First-principles data

crystal & symmetry & case & theory & cell volume per atom [Å³ per atom] \\
\hline
ordered Cs$_{1.5}$K$_{0.5}$AgP & Pm & - & TPSS & 34.0 \\
Nb$_2$C & P$\bar{3}$m1 & - & HSEsol & 13.7 \\
Ta2TiSiC4 & P3m1 & - & N12 & 12.4 \\
La$_2$CuN$_3$ & Immm & (100) plane strained biaxially by -1.2% & HSE06 & 14.6 \\